First-principles data

crystal, space group, case, method, remark, quadrupole coupling eQVzz/h of ⁹¹Zr [MHz]
HZO (HfZrO4), #7, "(Y_{Zr}–Ti_{Hf}) defect complex, polar orthorhombic phase, Hf and Zr in alternate (001) planes, charge 0, spin 1/2, about C1 symmetry, nucleus: Zr with 7 O at 1.98 to 2.29 Å, 3.15 Å from the atom with the most spin", r²SCAN on HSE06 geometries, "not checked against measurements; a lower, rearranged state exists", -37.8
monoclinic ZrO2, P21/c, "Cl on O's site next to La on Zr's site, charge -1, spin 1/2, on the O site with 3 Zr at a mean 2.09 Å, about C1 symmetry, nucleus: Zr with 6 O at 2.05 to 2.30 Å and 1 Cl at 2.49 Å, with the most spin", DD-PBE0 on HSE06 geometries, "not checked against measurements; the sign means little, as η is near 1", 37.8